DFT results

Lu$_{2}$Hf$_{2}$O$_{5}$Se$_{2}$ in I4/mmm, tetragonal by r2SCAN -> calculated band gap 2.57 eV
Ca$_{2}$GeSe$_{4}$ in Ama2, orthorhombic, lattice fixed to that of Sr$_{2}$GeSe$_{4}$ by PBEsol -> calculated band gap 1.57 eV